Simulation summary

compound	space group	system	method	result
Al6 Se7	P21/m, monoclinic	-	PET-OMAD-S (machine-learned potential)	volume 21 Å³/atom
As1 Au2 Bi1 O8	C2, monoclinic	-	HSE06@PBE	theoretical band gap 2.4 eV
K2 O6 W1 Zr1	P4/mmm, tetragonal	pressurized to 12 GPa	PBE	density of states within about 0.2 eV of the Fermi level 0.103 states/eV per atom
Co3 Rh1	P-6m2, hexagonal	[0001] axis strained by +3.6%, remaining dimensions unchanged	PBEsol	density of states within about 0.4 eV of the Fermi level 1.178 states/eV per atom; largest spin moment on one atom 1.659 μB; energy relative to the unstrained cell 18.26 meV/atom; uniaxial stress, positive in tension 14.05 GPa